Simulation summary

half-Heusler yttrium platinum bismuth, uniaxially strained by +1.6% along [001], zero transverse strain; MACE-MPA-0+D3(BJ) (machine-learned potential) (remark: without LO-TO splitting); maximum zone-center phonon frequency (no LO-TO splitting): 152 cm^-1